Calculated properties

TiHfNbIr (F-43m, No. 216) by HSE => average DOS within approximately ±0.2 eV of the Fermi level 0.940 states/eV per atom, average band velocity magnitude at EF 4.092 10⁵ m/s
Al2B3N5 (R3m, No. 160), at 5 GPa by r²SCAN => cell parameter a 2.772 Å, lattice parameter c 34.06 Å, calculated density 3.438 g/cc, mean distance to the closest neighbouring atom 1.614 Å, d_min(N–first shell) 1.515 Å, distance from nitrogen to the furthest atom in its first coordination sphere 1.865 Å
Hf3Zn (Pm-3m) by r²SCAN => wavenumber of the lowest-lying optical phonon at the Brillouin zone centre (negative if imaginary) 123.1 1/cm
CsGaTe2 (C2, No. 5) by PET-OMAD-S (machine-learned potential) => E_f -0.67 eV per atom
Cu2Te2Se (R-3m, No. 166) by GGA-PBEsol => E_f 0.02 eV per atom
HfAuAl (P-6m2, No. 187) by RPA@r2SCAN => E_f -0.52 eV per atom
Ti2HfSn (Cmcm, No. 63) by r²SCAN => calculated Eg 0.00 eV
ordered In0.25Ga0.75Sb0.25As0.75 (Amm2, No. 38) by SevenNet-0 (machine-learned potential) => wavenumber of the lowest-lying optical phonon at the Brillouin zone centre (negative if imaginary) 48.97 1/cm
Sc2PBi (P6_3/mmc, No. 194), biaxially strained by +1% in the (11-20) plane by PET-OMAD-S (machine-learned potential) => ΔE vs. the undeformed cell 1.510 meV atom⁻¹, average in-plane normal stress (+ tensile, − compressive) 1.107 GPa
Sc2C (P-3m1), +1% biaxial strain in the (0001) plane, other dimensions held by r2SCAN+D3(BJ)-ATM => average DOS within approximately ±0.2 eV of the Fermi level 0.794 states/eV per atom, average band velocity magnitude at EF 2.172 10⁵ m/s, ΔE vs. the undeformed cell 2.835 meV atom⁻¹, average in-plane normal stress (+ tensile, − compressive) 2.521 GPa
RaAlO6I (P312, No. 149) by GGA-PBEsol => E_f -1.86 eV per atom
InGa2Al3P6 (P-4m2, No. 115) by EV93 => calculated Eg (direct) 2.109 eV
PtSeTe (C2/m, No. 12), shear strain of +2.25% between the [010] and [001] directions by rVV10 => average DOS within approximately ±0.2 eV of the Fermi level 0.394 states/eV per atom, ΔE vs. the undeformed cell 1.720 meV atom⁻¹, shear stress τ 1.010 GPa
SrMgIn4Pd2 (Immm) by optB86b-vdW => average DOS within approximately ±0.2 eV of the Fermi level 0.399 states/eV per atom
HfZr2In9 (Fmmm, No. 69) by HSE => average DOS within approximately ±0.4 eV of the Fermi level 0.297 states/eV per atom, maximum zone-centre vibrational frequency of the computational cell 195.5 1/cm, ΔH_mix relative to ZrIn3 (I4/mmm) and HfIn3 (I4/mmm) -0.474 meV atom⁻¹
GaAlNAs (P222_1, No. 17), biaxially strained by +2% in the (010) plane by HSE (remark: doubtful: the average over energy may be far from the value at the Fermi level itself, and can even change the other way) => average DOS within approximately ±0.2 eV of the Fermi level 0.041 states/eV per atom
ordered KNa0.5Li0.5ZnSe2 (C222, No. 21) by GGA-PBEsol => wavenumber of the lowest-lying optical phonon at the Brillouin zone centre (negative if imaginary) 64.40 1/cm, average ε∞ 5.391, n∞ (orientational average) 2.322
chernovite (yttrium arsenate) by mBEEF => E_f -2.71 eV per atom
YRuGa5 (P4/mmm, No. 123) by GGA-PBEsol => intrinsic resistivity at 300 K 18.5 uOhm cm
zinc(II) selenide, shear strain of +5.4% between the [110] and [001] directions by PET-OMat-S (machine-learned potential) => ΔE vs. the undeformed cell 8.213 meV atom⁻¹, shear stress τ 2.044 GPa
Cu2ZnSnS4 (I-4), +1% uniaxial strain along [001] by WC => calculated Eg 0.18 eV
V3Mo3Al2C4 (P3m1, No. 156), lattice parameters set to Ta3Mo3Al2C4 values by r²SCAN => average DOS within approximately ±0.4 eV of the Fermi level 0.720 states/eV per atom
WVC (P-3m1, No. 164) by GGA-PBEsol (remark: without LO-TO splitting) => ω_max(Γ) 699 1/cm
Ba2ZnO2I2 (C2/m, No. 12) by PET-MAD-S 1.6 (machine-learned potential) => wavenumber of the lowest-lying optical phonon at the Brillouin zone centre (negative if imaginary) 48.47 1/cm, average lattice thermal conductivity at 300 K 1.369 W m⁻¹ K⁻¹, average κL at 300 K (isotopically pure) 1.373 W m⁻¹ K⁻¹